Relaxed structures from a DFT study of these cases:
- an O vacancy with added H near the interface of amorphous SiO2 on β-Ga2O3(-201)
- an O vacancy near the interface of amorphous SiO2 on β-Ga2O3(-201)

They can include metastable forms and reference structures, such as a clean host or a free molecule. Learned potentials proposed many of the starting structures, and made any amorphous part.

A periodic cell (Ga60O156Si33), relaxed in r2SCAN:
249
Lattice="10.5862 0 0 0.3246 10.5813 0 0 0 27.0751" pbc="T T T"
Ga 7.975 0.617 0.339
Ga 4.069 6.871 0.373
Ga 10.257 2.906 0.618
Ga 1.748 4.782 0.685
O 9.767 1.123 0.795
O 3.496 5.185 0.866
O 5.81 7.207 0.91
O 8.029 9.419 0.861
O 8.951 6.536 0.986
O 1.414 3.046 1.107
O 2.041 0.353 1.201
O 10.734 8.91 1.228
Ga 6.359 8.876 1.325
O 6.917 1.664 1.369
O 6.278 4.5 1.435
O 2.995 8.039 1.394
O 4.092 2.401 1.458
O 9.052 3.877 1.532
O 5.104 10.14 1.492
O 0.814 6.008 1.661
Ga 4.545 4.106 2.205
Ga 9.016 8.503 2.249
Ga 0.137 0.108 2.252
Ga 5.298 1.235 2.312
Ga 7.427 3.255 2.268
Ga 6.573 6.125 2.311
Ga 2.455 2.119 2.4
Ga 1.43 7.578 2.43
Ga 3.501 9.641 2.413
Ga 9.671 5.483 2.491
O 7.2 8.031 2.961
O 9.508 10.089 3.232
O 0.763 1.552 3.291
O 1.676 9.349 3.315
O 3.462 0.765 3.443
O 5.766 2.892 3.42
O 2.962 3.698 3.394
O 7.947 5.346 3.417
O 5.064 5.703 3.365
O 10.03 7.32 3.377
O 6.352 0.118 3.601
O 8.512 2.3 3.617
O 10.692 4.401 3.696
O 4.534 8.565 3.65
O 2.299 6.558 3.764
Ga 8.015 0.631 4.151
Ga 10.202 2.707 4.185
Ga 1.814 4.844 4.203
Ga 4.026 6.901 4.232
Ga 6.191 9.065 4.248
Ga 5.572 3.11 5.225
Ga 1.508 9.467 5.21
Ga 3.381 0.966 5.289
Ga 7.753 5.262 5.266
Ga 9.904 7.365 5.254
O 5.067 1.439 5.837
O 7.258 3.588 5.824
O 1.003 7.804 5.819
O 3.186 9.867 5.834
O 9.444 5.691 5.86
O 6.559 6.484 5.947
O 8.692 8.566 5.937
O 0.016 0.082 5.983
O 7.867 0.752 6.022
O 2.193 2.174 6.014
O 4.409 4.296 6.014
O 10.046 2.842 6.052
O 1.63 4.954 6.066
O 3.819 7.076 6.07
O 5.992 9.212 6.063
Ga 2.842 3.702 7.027
Ga 5.036 5.846 7.022
Ga 2.045 6.708 7.045
Ga 9.358 10.08 7.018
Ga 6.074 0.39 7.092
Ga 0.654 1.598 7.068
Ga 8.276 2.499 7.057
Ga 10.462 4.589 7.097
Ga 7.18 7.972 7.071
Ga 4.211 8.837 7.107
O 3.252 5.441 8.032
O 9.463 1.244 8.093
O 6.735 1.92 8.104
O 1.043 3.342 8.12
O 8.901 4.005 8.13
O 0.523 6.118 8.14
O 5.429 7.588 8.058
O 2.67 8.208 8.111
O 7.599 9.719 8.063
O 4.832 10.398 8.089
O 6.083 4.796 8.226
O 8.241 6.867 8.227
O 10.413 8.963 8.175
O 1.676 0.511 8.285
O 3.846 2.644 8.259
Ga 5.529 3.133 8.782
Ga 9.906 7.328 8.822
Ga 1.49 9.419 8.825
Ga 3.349 0.988 8.934
Ga 7.746 5.22 8.892
Ga 3.137 5.491 9.852
Ga 5.266 7.691 9.932
Ga 9.38 1.24 9.963
Ga 0.865 3.443 10.001
Ga 7.455 9.818 9.957
O 9.228 10.112 10.319
O 4.79 5.994 10.436
O 6.993 8.098 10.366
O 0.446 1.747 10.537
O 2.554 3.899 10.542
O 5.451 3.273 10.605
O 3.179 1.184 10.742
O 7.646 5.319 10.734
O 9.8 7.333 10.691
O 4.229 8.981 10.663
O 1.321 9.36 10.664
O 6.075 0.376 10.893
O 10.218 4.537 10.895
O 2.11 6.608 10.956
O 8.341 2.044 11.348
Ga 0.338 6.157 11.661
Ga 7.895 7.094 11.68
Ga 2.714 8.5 11.698
Ga 10.216 9.153 11.665
Ga 6.388 2.082 11.769
Ga 5.804 4.927 11.765
Ga 1.491 0.765 11.902
Ga 3.565 2.8 11.889
Ga 4.76 10.495 11.987
Ga 8.676 4.115 12.061
O 8.573 8.732 12.488
O 10.378 0.172 12.628
O 6.291 6.552 12.599
O 4.831 1.653 12.724
O 6.959 3.694 12.701
O 4.149 4.457 12.685
O 2.981 10.103 12.66
Ga 2.928 5.779 12.751
O 0.705 7.864 12.822
O 1.964 2.34 12.87
O 1.236 5.146 12.958
O 8.915 5.965 13.035
O 3.59 7.42 12.973
Ga 9.088 1.36 13.085
O 5.74 9.404 13.279
O 9.69 3.073 13.388
Ga 0.863 3.506 13.74
Ga 5.304 7.646 13.715
Ga 7.504 9.466 13.787
O 7.737 0.623 14.185
Si 8.535 6.606 14.548
Si 0.736 7.842 14.468
O 7.428 7.784 14.638
O 1.79 6.732 14.987
O 1.156 9.319 14.953
O 9.898 7.327 15.063
O 1.025 4.08 15.447
O 4.798 7.215 15.386
O 8.078 5.346 15.518
O 9.64 0.483 15.62
O 7.731 2.645 15.657
Si 8.152 1.074 16.042
Si 1.661 5.45 15.986
Si 0.793 10.425 16.071
Si 7.322 4.094 16.169
O 1.506 1.085 16.258
O 5.732 4.261 16.254
O 3.218 5.202 16.319
O 6.963 0.08 16.632
O 3.568 2.708 16.675
Si 4.857 7.96 16.763
Si 4.248 4.143 16.915
O 3.966 9.342 16.871
O 0.764 5.957 17.228
O 6.404 8.311 17.169
Si 2.325 1.94 17.369
O 0.733 9.572 17.433
O 8.735 1.53 17.589
O 7.869 4.084 17.897
Si 6.854 9.681 17.881
O 4.241 7.091 18.008
O 1.392 2.905 18.293
O 3.053 0.957 18.409
Si 3.91 10.029 18.351
O 4.435 4.493 18.503
O 9.108 6.274 18.648
Si 8.362 2.585 18.68
Si 10.749 6.246 18.672
O 5.509 10.098 18.765
O 6.441 6.15 18.893
Si 1.106 9.166 18.941
O 8.121 9.462 18.887
Si 4.819 5.992 19.011
Si 7.83 5.415 19.052
O 0.687 7.638 19.246
O 2.707 9.278 19.198
O 7.003 2.234 19.486
O 9.659 2.935 19.556
Si 0.623 3.441 19.617
O 0.618 5.053 19.648
O 10.649 10.083 19.816
Si 9.075 9.789 20.162
O 7.875 4.753 20.503
O 4.274 6.243 20.497
O 8.125 0.477 20.936
Si 6.909 1.526 20.965
O 1.266 3.029 21.027
O 5.472 0.837 21.23
O 9.104 8.576 21.242
O 3.288 10.252 21.698
Si 7.24 4.299 21.945
O 7.262 2.684 22.041
Si 4.339 5.629 21.998
Si 4.106 0.796 22.109
O 3.485 2.27 22.058
O 5.691 4.732 22.061
Si 2.279 3.309 22.261
O 2.987 4.765 22.26
O 0.855 8.783 22.532
Si 9.787 8.676 22.717
Si 2.143 9.764 22.804
O 8.198 4.965 23.048
O 4.454 6.826 23.061
O 1.176 0.576 23.278
O 9.229 10.034 23.43
O 9.249 7.37 23.515
O 4.523 0.517 23.647
O 1.453 3.084 23.663
O 3.051 9.183 24.004
Si 8.233 6.22 24.08
O 6.704 6.626 24.312
Si 0.895 1.724 24.357
Si 5.202 7.187 24.472
Si 4.381 9.908 24.627
O 9.896 1.614 24.68
O 5.511 8.779 24.676
Si 8.967 0.255 24.838
O 8.758 5.742 25.512
O 7.654 0.734 25.617
O 4.25 6.707 25.659
O 1.623 1.446 25.792
O 9.91 9.701 25.839
O 4.048 10.515 26.09
O 10.798 7.241 26.257
O 1.781 9.391 26.305
Si 2.225 0.191 26.646
O 10.721 4.638 26.679
Si 9.782 6.035 26.71
Si 0.346 8.791 26.653
